First-principles data

compound & case & method & ⁶⁹Ga quadrupolar coupling constant C_Q [MHz] & Voronoi spin population of the atom [electrons] \\
\hline
wurtzite gallium mononitride & point defect Fe_Ga, charge -1, spin 2, about Cs symmetry, nucleus: Ga with 4 N at 1.90 to 1.97 Å, 3.18 Å from the atom with the most spin & r2SCAN on HSE06 geometries & -12.1 & 0.006 \\